Calculated properties

formula  space group  case  theory  remark  result  experiment
PdFeCa2O6  P2_1/c  -  r2SCAN, calibrated  -  Fe-57 chemical isomer shift 0.19 mm/s  -
CuSrTeF  P4/nmm  -  r2SCAN+rVV10  -  formation energy -2.14 eV per atom  -
normal spinel Fe2ZnO4  -  -  PBEsol+DMFT at 600 K with no U on the anions  -  photon energy at which an insulator's DMFT absorption coefficient reaches 5 μm⁻¹ 3.4 eV; DMFT absorption coefficient at 633 nm 0.0 per μm; reflectivity at 633 nm (DMFT) 12 %; calculated paramagnetic bandgap Eg in the dynamical mean-field theory optics calculation 2.4 eV; solar absorptance αs of the 200 nm insulating film (DMFT) 5 %  band gap = 1.9 eV (spinel)
ZnHgS2  R3m  -  G0W0 with spin-orbit coupling  -  calculated electronic band gap 1.52 eV  -
Al6Sr5O14  Cmc2_1  -  r²SCAN  -  theoretical density 3.94 g/cm^3; formation energy ΔEcp relative to the most competing phases 20 meV atom⁻¹; cohesion energy 6.08 eV per atom  -
ZnSb2O4  P42/mbc  temperature: 900, carriers: holes, doping: 19  r2SCAN's bands with HSE06's correction to the gap (with spin-orbit coupling)  -  calculated energy gap including spin-orbit interaction 3.68 eV  -
Ni7Ir3  C2/m  -  r²SCAN  -  maximum local magnetic moment 0.92 μ_B; net magnetization 0.79 T; unsigned degree of spin polarisation at EF 56 %; magnetic energy difference ΔE = E_other − EFM (lowest-energy other order) 20 meV per magnetic atom  -
Ni2B  Pnma  (210)-oriented surface, nonmagnetic calculation  r²SCAN  -  work function 5.18 eV  -
Sr2Sn  Pnma  -  HSE  -  calculated smallest direct band-gap energy Eg,dir 0.53 eV  -
AlGaI4  Pnna  -  HSE  -  cell volume per atom 47.7 Å^3/atom  -
Cu3TaTeS3  R3m  -  r2SCAN+rVV10  -  cell volume per atom 21.5 Å^3/atom  -
MoIn2O6  P4_2/mnm  -  r²SCAN  -  r2SCAN-BTE κl ∥ a at 300 K 8.04 W/mK; phonon thermal conductivity along b at 300 K from r²SCAN Boltzmann transport calculations 8.04 W/mK; κL,c(300 K) from DFT (r2SCAN) + phonon BTE 7.61 W/mK; phonon mean free path at which the normalized cumulative κL reaches 0.5 (BTE with r2SCAN, T = 300 K) 21.1 nm; directionally averaged lattice thermal conductivity κl at 300 K for a monoisotopic composition (Peierls–Boltzmann equation, r2SCAN) 7.95 W/mK; four-phonon scattering rate of heat-carrying phonons normalized to their total rate at 300 K (Boltzmann equation, r2SCAN functional) 7.5 %  -
InZnAsTe  R3m  -  r2SCAN+rVV10  -  theoretical density 5.64 g/cm^3; formation energy ΔEcp relative to the most competing phases 10 meV atom⁻¹; cohesion energy 2.91 eV per atom  -
Er2K2B2TeO10  P2_1/c  (100)-oriented surface  r²SCAN  -  surface energy per unit area 0.80 J m⁻²  -
W2Ag2O7  P-1  temperature: 300  Boltzmann equation in PET-MAD, on a structure that the potential relaxed and DFT didn't  -  off-diagonal share of the lattice thermal conductivity at 300 K in an MLIP-based BTE calculation 33.00 %; fraction of the scattering of heat-carrying phonons arising from four-phonon (4ph) processes at 300 K in a Boltzmann transport calculation with a machine learning interatomic potential (MLIP) 14.0 %; thermal-conductivity-weighted median phonon mean free path at 300 K from the BTE with a machine-learning interatomic potential 4.0 nm; BTE-calculated a-axis lattice thermal conductivity κL at T = 300 K using a machine learning potential (MLP) 1.16 W/mK; MLIP-based phonon thermal conductivity in the b direction at 300 K from Boltzmann transport theory 0.88 W/mK; lattice thermal conductivity along [001] at 300 K obtained by solving the BTE with MLIP force constants 1.06 W/mK  -
beta-VLi3O4  -  (110)-oriented surface  r2SCAN+rVV10  -  surface energy per unit area 0.65 J m⁻²  -
CrVB2  Amm2  -  r²SCAN  -  elastic shear modulus 237 GPa; elastic modulus 564 GPa  -
Sc2CuSi3  Fmmm  -  linear response in r2SCAN  -  electron-phonon coupling strength from r²SCAN with any correction for spin-orbit interaction 0.24  -
Ca4Pd3  C2/c  no spin  r²SCAN  -  cell volume per atom 25.5 Å^3/atom  -
ZnSc4  I4/mmm  -  GGA-PBEsol  -  cell volume per atom 21.6 Å^3/atom  -
SnGaCuS4  I-4  -  r2SCAN+rVV10  -  cell volume per atom 21.5 Å^3/atom  -
double perovskite GaNaK2F6  -  (210)-oriented surface  r²SCAN  -  surface energy per unit area 0.57 J m⁻²  -
LiSbO3  R3c  -  r²SCAN  -  κL along the highest-κ direction at 300 K (r2SCAN, BTE) 22.45 W/mK  -
In2Ag2GeS6  Cc  -  Boltzmann equation in r2SCAN  -  Wigner coherence term as a fraction of the total lattice thermal conductivity at 300 K (r2SCAN, Boltzmann transport) 22.78 %; κph anisotropy ratio (max/min, 300 K, r2SCAN-BTE) 1.52; lowest principal lattice thermal conductivity at 300 K from the phonon Boltzmann equation with r2SCAN force constants 0.53 W/mK; average relative linewidth ⟨Γ/ω⟩ at 300 K from the r2SCAN phonon Boltzmann equation 5.31 %; average κL at 300 K (BTE, r2SCAN) 0.65 W/mK  -
ZrHfSeS5  Pm  -  HSE  -  calculated electronic band gap 1.65 eV  -
Al2GeSe  I-42d  carriers: holes  HSE06 with spin-orbit coupling where it matters, at 300 K  -  m*_DOS,h (HSE06) 2.15 m₀  -
Gd6C3Cl5  C2/m  -  r2SCAN, Reuss's bound at 300 K  -  bulk modulus in the Reuss approximation at T = 300 K from the r2SCAN meta-GGA 43.8 GPa  -
Mg2TiO4  P4122  -  HSE  -  calculated smallest direct band-gap energy Eg,dir 5.23 eV  -
SnSi3O8  P3_221  -  HSE  -  net magnetization 0.00 μB/atom  -
BaMg4Pd  Pmma  -  r²SCAN  -  theoretical density 3.57 g/cm^3; formation energy ΔEcp relative to the most competing phases 4 meV atom⁻¹; cohesion energy 2.47 eV per atom; DOS at the Fermi level 0.55 per eV per atom  -
NiSrSi3  I4mm  -  r2SCAN, harmonic  -  highest r2SCAN phonon frequency 352 cm⁻¹; ω_min at cell-doubling q-points (r2SCAN, negative if imaginary) 107 cm⁻¹; ratio of the frequencies just above and just below the lowest phonon gap in r2SCAN (1 for a gapless spectrum) 1.04; volumetric heat capacity at 298 K in the harmonic approximation (r2SCAN) 2.196 MJ/(m³·K)  -
CuGeAsTe  Pmn2_1  temperature: 300  r²SCAN  without scattering by electrons; metallic, and in good metals electrons carry most of the heat; the lattice part leaves out scattering by electrons, so may be too high  κL along the highest-κ direction at 300 K (r2SCAN, BTE) 10.86 W/mK; directionally averaged lattice thermal conductivity κl at 300 K for a monoisotopic composition (Peierls–Boltzmann equation, r2SCAN) 10.35 W/mK; r2SCAN-BTE κl ∥ a at 300 K 10.86 W/mK; phonon thermal conductivity along b at 300 K from r²SCAN Boltzmann transport calculations 10.39 W/mK; κL,c(300 K) from DFT (r2SCAN) + phonon BTE 9.11 W/mK  -